| Compound | System | Theory | Calculated band-gap energy [eV] | measured |
|---|---|---|---|---|
| cubic TiBaO$_3$ | pressurized to 4 GPa | HSEsol | 3.04 | TiBaO3 (Pm-3m) at ambient pressure: band gap 3.41 eV (thermal gap from high-temperature equilibrium conductivity (above 600 C), conductivity minimum vs PO2) |